transition-state theory on PBEsol with r²SCAN+rVV10's prefactor run on Ir/Ir(111), single adatom at an A-type step with alternating Ir and Si edge atoms (remark: the same calculation in r2SCAN+rVV10 missed its lab check on barriers; the added element's arrangement is assumed) finished: single-path hop rate of a step-attached adatom along the step foot at 25 °C = 1.6e-10 s⁻¹, single-path hop rate of a step-attached adatom along the step foot at 100 °C = 4.7e-06 s⁻¹, single-path hop rate of a step-attached adatom along the step foot at 250 °C = 0.61 s⁻¹, single-path hop rate of a step-attached adatom along the step foot at 400 °C = 410 s⁻¹
transition-state theory on RPBE with r²SCAN+rVV10's prefactor run on single Au adatom at a close-packed step of Cu(100) (remark: the same calculation in r2SCAN+rVV10 missed its lab check on barriers) finished: single-path hop rate of a step-attached adatom along the step foot at 25 °C = 1.4e+08 s⁻¹, single-path hop rate of a step-attached adatom along the step foot at 100 °C = 9.8e+08 s⁻¹, single-path hop rate of a step-attached adatom along the step foot at 250 °C = 8.9e+09 s⁻¹, single-path hop rate of a step-attached adatom along the step foot at 400 °C = 3e+10 s⁻¹